compound	symmetry	method	ΔHf [eV per atom]
Y9RhTe8	R-3	r2SCAN+rVV10	-1.52
Ac2Al9	#139	r²SCAN	-0.30
Mg4NbRh4Zn	Cmmm	r²SCAN	-0.51
ThHf2N4	#62	r2SCAN+rVV10	-1.95